Computed values

Within HSE06 on r2SCAN geometries, an In atom (bonded to 6 O at 2.12 to 2.28 Å) in amorphous form of InGaZnO₄ (sample 5, generated by quenching, no defect introduced) (remark: such values missed their lab check, which had only other elements; a learned potential made the glass) is found to have a quadrupole coupling constant C_Q of ¹¹⁵In of 153 MHz.